Simulation summary

## cubic zinc sulphide, Al substitutional on Zn neighboring an Al substitutional on Zn (Al(Zn)–Al(Zn)), most stable configuration of each charge state
r2SCAN results
remark: the pair may not be bound; not checked against measurements
minimum principal component of the elastic dipole tensor, charge state +2, Fermi level at the valence band maximum (positive for expansion): 3.8 eV
P2 (principal elastic dipole components ordered P1 ≤ P2 ≤ P3, positive = expansive), q = +2, EF = E_VBM: 4.0 eV
P_max(q = +2, EF = E_VBM), largest eigenvalue of the elastic dipole tensor (positive = expansion): 4.1 eV

## silicon, substitutional Sb dopant neighboring a C interstitial defect (Sb(Si)–C(i)), most stable configuration of each charge state
HSE06 results
minimum principal component of the elastic dipole tensor, charge state -1, Fermi level at the valence band maximum (positive for expansion): 1.3 eV
P2 (principal elastic dipole components ordered P1 ≤ P2 ≤ P3, positive = expansive), q = -1, EF = E_VBM: 7.5 eV
P_max(q = -1, EF = E_VBM), largest eigenvalue of the elastic dipole tensor (positive = expansion): 20.9 eV